Calculated properties

compound & space group & system & method & remark & γ$_{eng}$ at τ$_{peak}$ [%] \\
\hline
SiO$_{2}$ & P3$_{1}$21 & α-quartz phase, sheared on the (01-11) plane in the [-12-1-3] direction, remaining stresses relaxed to zero & DFT-PBEsol & not checked against measurements; another distortion may set in much earlier; the indices depend on the axes' setting, which may be turned 180° about c from the usual one & 43.6 \\
ZnO & P6$_{3}$mc & wurtzite phase, under pure shear stress on the (11-22) plane in the [-1-123] direction & DFT-r2SCAN & not checked against measurements & 24.5 \\
BaTiO$_{3}$ & P4mm & tetragonal perovskite structure, in shear on (010) along [100], other stresses relaxed & DFT-PBEsol & not checked against measurements; in r2SCAN the structure is unstable, or nearly so, even before it's strained; earlier instabilities weren't tested & 24.5 \\
Si$_{3}$N$_{4}$ & P6$_{3}$/m & β-Si$_{3}$N$_{4}$-type phase, (0001)[-12-10] slip system, shear with all other strains free to relax & DFT-PBEsol & not checked against measurements; the crystal gives way abruptly & 26.7 \\
Cu & Fm-3m & sheared along [001] on (110), cell otherwise free to relax & DFT-r2SCAN & not checked against measurements; in r2SCAN an instability sets in before the peak & 26.4 \\
WSi$_{2}$ & I4/mmm & C11b structure, (013)[100] shear, all other stress components relaxed & RPBE & not checked against measurements & 18.8 \\
Mo & Im-3m & sheared along [11-1] on (123), cell otherwise free to relax & DFT-r2SCAN & not checked against measurements & 24.5 \\
MgO & Fm-3m & in shear on (110) along [1-10], other stresses relaxed & DFT-PBEsol & not checked against measurements; in r2SCAN an instability sets in before the peak & 28 \\